Computed values

monoclinic Ga₄GeO₈ (001) covered by orthorhombic TiSi (110) / r²SCAN+rVV10 / shortest film–substrate distance: 1.69 Å / interface dipole barrier: -1.24 eV
Pm-3m CoGa(110) on P4/nmm LaCuOSe(100) / r²SCAN+rVV10 / shortest film–substrate distance: 2.06 Å / interface dipole barrier: 2.10 eV
hexagonal AlN (0001)A covered by trigonal PtTe₂ (0001) / r²SCAN+rVV10 / shortest film–substrate distance: 2.01 Å / interface dipole barrier: -0.21 eV
orthorhombic BaCO₃ (100) covered by hexagonal WN (0001) / r²SCAN+rVV10 / shortest film–substrate distance: 1.98 Å / interface dipole barrier: 2.10 eV
monoclinic SrAl₄O₇ (100) covered by cubic NiAl (111) / r²SCAN+rVV10 / shortest film–substrate distance: 1.78 Å / interface dipole barrier: 2.25 eV
trigonal SrMg₂Sb₂ (0001) covered by hexagonal Ni₃N (0001) / r²SCAN+rVV10 / shortest film–substrate distance: 2.53 Å / interface dipole barrier: 2.01 eV
Fm-3m Ni(111) on F-43m BP(111)B / r²SCAN+rVV10 / shortest film–substrate distance: 1.92 Å / interface dipole barrier: 0.35 eV
orthorhombic Mg₂SiO₄ (101) covered by orthorhombic CoGe₂ (110) / r²SCAN+rVV10 / shortest film–substrate distance: 1.90 Å / interface dipole barrier: 1.44 eV
orthorhombic GdGaO₃ (100) covered by cubic Nb₃Ge (110) / r²SCAN+rVV10 / shortest film–substrate distance: 2.00 Å / interface dipole barrier: -0.37 eV
Fm-3m NdSe(100) on I41/amd Mg2NF(001) / r²SCAN+rVV10 / shortest film–substrate distance: 2.67 Å / interface dipole barrier: 0.83 eV
orthorhombic Sr₃GeO (100) covered by cubic TmAu (110) / r²SCAN+rVV10 / shortest film–substrate distance: 3.02 Å / interface dipole barrier: 1.47 eV
Pm-3m YPt3(110) on Pnma LaLuO3(100) / r²SCAN+rVV10 / shortest film–substrate distance: 2.14 Å / interface dipole barrier: 0.69 eV
tetragonal HgCdTe₂ (001) [zincblende (100)] covered by tetragonal TiAlN₂ (001) [rock salt (100)] / r²SCAN+rVV10 / shortest film–substrate distance: 2.76 Å / interface dipole barrier: -2.63 eV
tetragonal ZrSiO₄ (100) covered by monoclinic MoTe₂ (001) / r²SCAN+rVV10 / shortest film–substrate distance: 3.08 Å / interface dipole barrier: -0.01 eV
P63/mmc Zn(0001) on Fm-3m BaSe(100) / r²SCAN+rVV10 / shortest film–substrate distance: 2.62 Å / interface dipole barrier: 1.33 eV
hexagonal SrTa₄O₁₁ (112̄0) covered by monoclinic Pt₆Si₅ (001) / r²SCAN+rVV10 / shortest film–substrate distance: 1.63 Å / interface dipole barrier: 0.09 eV